First-principles data

Crystal	Space group	Case	Theory	Result
LuOsB₄	Cmmm	spin polarisation off	r2SCAN	bulk modulus 252 GPa
TlPdF₃	Pm-3m	-	r2SCAN	net moment 0.00 μB/atom
W₂CoBeSi₂	Ama2	-	r2SCAN	net moment 0.00 μB/atom
RbBaGaBi₂	C2/m	-	r2SCAN	net moment 0.00 μB/atom